Simulation summary

We ran PBEsol ΔSCF on r²SCAN+rVV10 geometries on a surface Zr atom (bonded to 6 O, and to N of the adsorbate; 1.5 Å below the adsorbate-free surface's top heavy atom) beside the adsorbed product of the step O-Zr(C5H5)(NMe2)2* + O3 → O-Zr(C5H5)(NMe2)(NMeCH2-OOOH)* (earlier: ZrCp(NMe2)3 binds at O-H and loses NMe2 as HNMe2) on hydroxylated monoclinic ZrO2(-111), with 4.5 bridging OH per nm² (coverage 0.75 per nm²) (remark: its lab check passed, but had no case like this; its calibration, in a metal, may not carry over; the product may have lower forms; less sure for a transition metal in a compound) and found that its Zr 3d5/2 core-level binding energy (CLBE, from the surface's pre-adsorption vacuum level, aligned to one measured peak) is 185.56 eV.